compound  space group  case  theory  remark  result
Ta8Rh  -  (110) film, about 14 Å thick, with V for the outermost Ta  r2SCAN  -  calculated E_g 0.00 eV
CdPb2S3  Immm  -  PBEsol  -  ΔH_f -0.54 eV per atom
MoSnTe4  P-6m2  neutral native tin interstitial (Sn_i), 24-atom supercell, elemental reference states  PET-OMAD-S (machine-learned potential)  doubtful: it includes the strain energy of another functional's geometry  formation energy E_f -0.17 eV
Au8TaSc  P4/m  -  r2SCAN  -  bulk modulus 162 GPa
GaY8Se4S3  R-3m  iodine substitutional on selenium (I_Se) (site 2 of 2), 1 out of 8  HSE06  -  average DOS within approximately ±0.4 eV of the Fermi level 0.298 states/eV per atom
Ag2Au  I4_1/amd  neutral silver on the gold site (Ag_Au), 24-site supercell, μ_Ag at the Ag-rich limit  LDA  doubtful: it includes the strain energy of another functional's geometry  formation energy E_f 0.07 eV
Y4Ba3O9  R3  gold substitutional on yttrium (Au_Y) (site 4 of 4), 25% Au doping  r2SCAN  -  cell spin magnetic moment 2 μB; highest spin moment of any atom 0.878 μB
B8 aluminum phosphide  -  tellurium substitutional on phosphorus (Te_P), 1 out of 18  LDA  -  average DOS within approximately ±0.4 eV of the Fermi level 0.115 states/eV per atom
(0001)-oriented CoFe4 surface  P-3m1  19.2 Å slab  HSE06  -  E_vac − E_F 4.60 eV
Cd5Zn3S7Te  Cm  neutral O interstitial, 32-atom cell  HSE06  -  calculated largest energy gap near the Fermi level 2.112 eV; calculated energy of the lowest unoccupied state relative to the highest occupied state 2.112 eV
AlPd2Pt  I4/mcm  silver substitutional on platinum (Ag_Pt), 1 out of 8  r2SCAN+rVV10  -  average DOS within approximately ±0.4 eV of the Fermi level 0.510 states/eV per atom
Al4Ti2Hf  I4/mmm  -  PBEsol  -  calculated E_g 0.00 eV